DFT results

Calculations on Cd$_3$Zn$_4$SSe$_6$ [Cm] (uniaxially strained by +1.5% along [010]) with HSE06 yield a theoretical minimum direct band gap of 1.950 eV, a ΔE vs. the undeformed cell of 0.986 meV atom⁻¹ and a uniaxial stress (tension positive) of 0.928 GPa.

Calculations on Sn2SeTe [Cm] (+1% uniaxial strain along [100], other dimensions held) with HSE06 yield a theoretical minimum direct band gap of 1.069 eV.